Calculated properties

## NaLaTi$_{2}$O$_{6}$ (P4/mmm)
LAK results
computed bandgap: 2.56 eV